{"formula": "SiH2(NHtBu)2 adsorbed on bare C54-TiSi2(001)", "case": "coverage 0.64 per nm², reacted: split into SiC8H21N2 (on Si and Ti) and H (on Si), 1 Si-H bond opened", "xc": "optB88-vdW", "remark": "not checked against measurements; the product may have another structure in this method; the thin slab distorts; the surface is metastable, as it has a lower form; other products may be lower", "E_ads for reactive adsorption from the gas phase (negative if exothermic) [eV]": -2.35}
{"formula": "ZrCp(NMe2)3 adsorbed on Ru(0001), with a full layer of H in fcc hollows", "case": "coverage 0.99 per nm², reacted: ZrC11H24N3 (with H from the surface, unbound)", "xc": "rev-vdW-DF2", "remark": "not checked against measurements; other products may be lower", "E_ads for reactive adsorption from the gas phase (negative if exothermic) [eV]": -1.32}
{"formula": "XeF2 adsorbed on bare TiN(111), ending in Ti", "case": "coverage 1.08 per nm², reacted: split into Xe (on Ti) and 2 × F (on Ti), 2 Xe-F bonds opened", "xc": "rev-vdW-DF2", "remark": "the same calculation in r2SCAN+rVV10 missed its lab check", "E_ads for reactive adsorption from the gas phase (negative if exothermic) [eV]": -9.42}
{"formula": "Si2Cl6 adsorbed on bare Cu(111)", "case": "coverage 1.14 per nm², reacted: split into Si2Cl5 (on Cu) and Cl (on Cu), 1 Si-Cl bond opened", "xc": "r2SCAN+rVV10", "remark": "this method missed its lab check; other products may be lower", "E_ads for reactive adsorption from the gas phase (negative if exothermic) [eV]": -2.01}
{"formula": "Cr(CO)6 on an otherwise clean W(110) surface", "case": "coverage 0.88 per nm², reacted: split into CrC5O5 (on W) and CO (on W), 1 Cr-C bond opened", "xc": "r2SCAN+rVV10", "remark": "this method missed its lab check; other products may be lower", "E_ads for reactive adsorption from the gas phase (negative if exothermic) [eV]": -5.76}
{"formula": "H2S/anatase-TiO2(001), clean surface", "case": "coverage 0.78 per nm², reacted: split into SH (on Ti) and H (on O), 1 S-H bond opened", "xc": "HSE06-D3//r2SCAN+rVV10", "remark": "not checked against measurements; the real surface's reconstruction is left out; other products may be lower", "E_ads for reactive adsorption from the gas phase (negative if exothermic) [eV]": -1.91}
{"formula": "trimethylaluminium on clean Pt(111)", "case": "coverage 0.94 per nm², reacted: split into AlCH3 (on Pt) and 2 × CH3 (on Pt), 2 Al-C bonds opened", "xc": "r2SCAN+rVV10", "remark": "this method missed its lab check; counts from the monomer, though the vapour can be largely dimers; other products may be lower", "E_ads for reactive adsorption from the gas phase (negative if exothermic) [eV]": -3.87}
{"formula": "adsorbed XeF2 on alpha-cristobalite SiO2(101), 4.9 single SiOH/nm²", "case": "coverage 0.61 per nm², reacted: split into XeOHF (with OH from the surface, unbound) and F (on Si), 1 Xe-F bond opened", "xc": "rev-vdW-DF2//r2SCAN+rVV10", "remark": "the same calculation in r2SCAN+rVV10 missed its lab check; other products may be lower", "E_ads for reactive adsorption from the gas phase (negative if exothermic) [eV]": -0.76}
{"formula": "MeSH adsorbed on hydroxylated monoclinic ZrO2(-111), with 4.5 bridging OH per nm²", "case": "coverage 0.75 per nm², reacted: split into CH3S (on Zr) and H (on O), 1 S-H bond opened", "xc": "HSE06-D3//r2SCAN+rVV10", "remark": "not checked against measurements; other products may be lower", "E_ads for reactive adsorption from the gas phase (negative if exothermic) [eV]": -1.21}
{"formula": "GaMe3 adsorbed on bare Ge(100), with buckled dimers (p(2×2))", "case": "coverage 0.78 per nm², reacted: split into GaC2H6 (on Ge) and CH3 (on Ge), 1 Ga-C bond opened", "xc": "r2SCAN+rVV10", "remark": "this method missed its lab check; other products may be lower", "E_ads for reactive adsorption from the gas phase (negative if exothermic) [eV]": -2.12}
{"formula": "SiH3(NiPr2) adsorbate on a bare silicon (100) substrate, p(2×2) buckled-dimer surface", "case": "coverage 0.85 per nm², reacted: split into SiC6H16N (on Si) and H (on Si), 1 Si-H bond opened", "xc": "rev-vdW-DF2//r2SCAN+rVV10", "remark": "the same calculation in r2SCAN+rVV10 missed its lab check; other products may be lower", "E_ads for reactive adsorption from the gas phase (negative if exothermic) [eV]": -2.36}
{"formula": "WF6 precursor or reactant on an unpassivated monoclinic HfO2(-111) surface", "case": "coverage 0.76 per nm², reacted: split into WF5 (on Hf and O) and F (on Hf), 1 W-F bond opened", "xc": "r2SCAN+rVV10", "remark": "not checked against measurements; other products may be lower", "E_ads for reactive adsorption from the gas phase (negative if exothermic) [eV]": -3.06}